According to HSE06 on r²SCAN geometries, a Zn atom (bonded to 4 O; 3.94 Å from the defect) at interstitial H (charge -1; as H on metal; nearest metals In at 1.8 Å, Zn at 2.0 Å, In at 2.2 Å, In at 2.7 Å and Zn at 2.8 Å) in amorphous InGaZnO4 (remark: such values missed their lab check; a learned potential made the glass; usually not the lowest form at this charge) has a zinc-67 quadrupolar coupling C_Q of -30.3 MHz.